Simulation summary

PdPt3Al4 (R3)
functional: r²SCAN
unscreened plasma energy of free electrons: 3.03 eV
least unscreened plasma energy over polarisations: 2.83 eV
lowest plasmon: 21.27 eV
plasmonic quality −ε1/ε2 at 633 nm: 0.07
sunlight absorbed by an opaque piece: 46 %
daylight through a 10 nm film: 28 %

Zr3Ta3FeGa2 (P-62m)
functional: r²SCAN
unscreened plasma energy of free electrons: 4.03 eV
least unscreened plasma energy over polarisations: 2.16 eV
lowest plasmon: 18.55 eV
plasmonic quality −ε1/ε2 at 633 nm: 0.10
sunlight absorbed by an opaque piece: 43 %
daylight through a 10 nm film: 26 %

TbPdTl (P-62m)
functional: r²SCAN
unscreened plasma energy of free electrons: 3.58 eV
least unscreened plasma energy over polarisations: 2.75 eV
lowest plasmon: 11.41 eV
sunlight absorbed by an opaque piece: 45 %
daylight through a 10 nm film: 24 %
width of hyperbolic range: 0.00 eV

Mg2CuN (Cmcm)
functional: r²SCAN
unscreened plasma energy of free electrons: 4.14 eV
least unscreened plasma energy over polarisations: 1.60 eV
lowest plasmon: 11.43 eV
sunlight absorbed by an opaque piece: 42 %
daylight through a 10 nm film: 39 %
width of hyperbolic range: 1.51 eV